gas-phase dissociative electron attachment e⁻ + AsH2(OiPr) → AsH2 + OiPr⁻ | CCSD(T)//ωB97X-D3(BJ) (remark: not checked against measurements) | thermodynamic threshold energy at 0 K 1.09 eV
the gas-phase ion-pair formation e⁻ + SiHClBr → SiHBr⁺ + Cl⁻ + e⁻ | CCSD(T)//ωB97X-D3(BJ) (remark: not checked against measurements) | thermodynamic threshold energy at 0 K 8.77 eV
gas-phase ion-pair formation e⁻ + CF3C≡CF → CF3CC⁺ (rearranged) + F⁻ + e⁻, parent molecule: tetrafluoropropyne | PBE0-D3(BJ)//ωB97X-D3(BJ) (remark: not checked against measurements) | thermodynamic threshold energy at 0 K 12.49 eV
the gas-phase dissociative electron attachment e⁻ + CF3OCH3 → CH3OCF2 + F⁻, parent molecule: methyl trifluoromethyl ether | B2GP-PLYP-D3(BJ)//ωB97X-D3(BJ) (remark: not checked against measurements) | thermodynamic threshold energy at 0 K 1.99 eV